Within TASK on r2SCAN geometries, In-substituted Si₃Ge (P-4m2, 2.08% of Si atoms replaced, dopant density 7.5×10²⁰ cm⁻³) (ordered alloy, periodic array of neutral dopants, site beside 2 Si and 2 Ge, at the undoped r2SCAN lattice, site symmetry mm2, no spin-orbit coupling) (remark: not checked against measurements; another form is close in energy, and other methods may prefer it) is found to have a band velocity relative to the undoped band's (corrected for the array's band folding, at the Fermi surface) of 0.95, a spectral weight kept by the unfolded band (at the Fermi surface) of 76 %, a share of the band on In (at the Fermi surface) of 7.9 % and a share of the band on the replaced atom before doping (at the Fermi surface) of 1.4 %.

A Cl atom (in a molecule with no bond to the surface; bonded to Hf) of intact adsorbed HfCp2Cl2 on amorphous SiO2 with 4.1 OH per nm² (coverage 0.69 per nm²) was studied in PBEsol ΔSCF on r2SCAN+rVV10 geometries (remark: its lab check passed, but had no case like this; one small patch, and a learned potential made the glass; the surface is metastable, as it has a lower form), where its core-level Cl 2p3/2 binding energy (from the vacuum level of the adsorbate-free surface, calibrated to one measured line) equals 204.10 eV.

H₃PO₄-mediated aqueous Si–O bond hydrolysis in the Si(NH₂)₂(OH)-OSiH₃ cluster model of SiO_xN_y (3 added explicit waters, c(etchant) = 1 mol/L, along the associative path) was studied in ωB97M-V/SMD//B3LYP-D4 (remark: this method missed its lab check), where its electronic energy of the reactant complex relative to the separated reactants equals -73.2 kJ/mol, its electronic energy of the first intermediate relative to the separated reactants (adduct) equals -116.0 kJ/mol, its electronic energy of the second transition state relative to the separated reactants (H transfer) equals -95.1 kJ/mol, its electronic energy of the second intermediate relative to the separated reactants (adduct) equals -142.1 kJ/mol, its electronic energy of the third transition state relative to the separated reactants (Si-O forms) equals -109.0 kJ/mol and its electronic energy of the third intermediate relative to the separated reactants (adduct) equals -143.0 kJ/mol.

the reaction SiH2I* → SiHI* + H* on Si/Ti-terminated C54-TiSi2(131) (axes a < b < c) was studied in rev-vdW-DF2 (remark: the barrier may be too low, as DFT didn't follow the whole path), where its Si-H distance in the transition state (breaking bond) equals 2.05 Å, its magnitude of the transition state's imaginary frequency (rigid slab) equals 394 cm-1, its net Bader charge on the adsorbate in the transition state equals -0.81 e and its zero-point correction to the forward barrier equals -0.08 eV.

fluorine substituting for oxygen in amorphous InGaZnO₄ with a low density of 4.75 g/cm³ (O site, original bond lengths 1.86 Å (Ga) and 1.96, 2.00, 2.07 Å (Zn)) was studied in HISS (remark: a learned potential made the glass; not checked against measurements; one site in one model), where its transition level below conduction band (+1/-1) equals -0.23 eV.

A freestanding 0.44 nm (0001) film of hexagonal NbSi₂ (niobium disilicide) [P6₂22] (2-atomic-layer film with current flowing along [112̄0] at 300 K) was studied in PBEsol + non-self-consistent spin-orbit coupling on rescaled r2SCAN geometries (remark: not checked against measurements), where its ballistic conductance per width (Fermi level shifted by -0.2 eV) equals 3.25 G₀/nm, its ballistic conductance per width (Fermi level shifted by -0.1 eV) equals 3.36 G₀/nm, its ballistic conductance per width (Fermi level shifted by +0.1 eV) equals 3.52 G₀/nm and its ballistic conductance per width (Fermi level shifted by +0.2 eV) equals 3.20 G₀/nm.

The reaction O-H* + EtI → O-C2H5* + HI (EtI = iodoethane) on amorphous HfO2 with 6.7 OH per nm² (1.19 nm² cell) was studied in r2SCAN+rVV10 (remark: not checked against measurements; one patch of a glass that a learned potential made), where its reaction energy (from the separated reactants to the adsorbed products) equals -0.16 eV, its reaction energy (from the separated reactants to the separated products) equals 0.30 eV and its desorption energy of the gaseous product equals 0.46 eV.

The reaction HfCp(NMe2)3 → Hf(C5H5)(NMe2)2* + NMe2* (HfCp(NMe2)3 = (cyclopentadienyl)tris(dimethylamido)hafnium) at a full inhibitor layer of benzenethiol (bound by PhSH → C6H5* + S* + ½ H2; 1.9 per nm²) on clean ruthenium (0001) surface (cell footprint 1.57 nm²) was studied in r2SCAN+rVV10 (remark: not checked against measurements; the inhibitors move aside, over an unknown barrier), where its reaction energy (from the separated reactants to the adsorbed products) equals -0.12 eV.

the dissociation of NH₂ into NH and H in the gas phase was studied in CCSD(T)//ωB97X-D3(BJ) (remark: not checked against measurements), where its bond dissociation energy at 0 K equals 3.94 eV.

The O-vacancy pair (Oᵢ–V_Si) in β-silicon nitride [P6₃/m] (charge -3, Cs symmetry, atom: the defect's O, with 1 N as neighbours) was studied in DFT (r2SCAN) (remark: the defect has a further local mode, which wasn't calculated), where its on-site force constant (stiffest axis, with all other atoms held) equals 37.5 eV/Å², its on-site force constant (middle axis, with all other atoms held) equals 4.87 eV/Å² and its on-site force constant (softest axis, with all other atoms held) equals 1.97 eV/Å².

an adlayer of iPr-amd on Al-terminated θ-CuAl2(001) (1.83 nm² cell, iPr-amd: N,N'-diisopropylacetamidinate) was studied in rev-vdW-DF2 (remark: not checked against measurements), where its mean formation energy per adsorbate (0.5 per nm², against CH4(g), NH3(g) and H2(g)) equals 4.77 eV, its mean formation energy per adsorbate (1.1 per nm², against CH4(g), NH3(g) and H2(g)) equals 4.74 eV, its mean formation energy per adsorbate (1.6 per nm², against CH4(g), NH3(g) and H2(g)) equals 4.83 eV and its mean formation energy per adsorbate (2.2 per nm², against CH4(g), NH3(g) and H2(g)) equals 5.48 eV.

Within hybrid DFT (HSE06), O at the F position (O_F) in fluorite calcium fluoride (most favourable atomic arrangement for each defect charge) (remark: the supercell may bias an open shell's anisotropy; not checked against measurements) is found to have a slope of the formation energy with tensile biaxial strain in the (001) plane (charge 0, minimum over orientations) of -60 meV/%, a slope of the formation energy with tensile biaxial strain in the (001) plane (charge 0, maximum over orientations) of 3 meV/%, a slope of the formation energy with tensile strain under uniaxial stress along [110] (charge 0, minimum over orientations) of -16 meV/% and a slope of the formation energy with tensile strain under uniaxial stress along [110] (charge 0, maximum over orientations) of 1 meV/%.